{"compound": "amorphous SiO2 with 4.1 OH per nm²", "system": "GeCl4 adsorbed, 1.45 nm² cell, gas at 10 Pa", "method": "transition-state theory on r2SCAN+rVV10", "remark": "not checked against measurements; one patch of a glass that a learned potential made; the reference surface relaxed to a lower form; the slab has a lower form", "log10 of the equilibrium fractional coverage by the intact molecule at 250 °C, ignoring reactions": -6.9}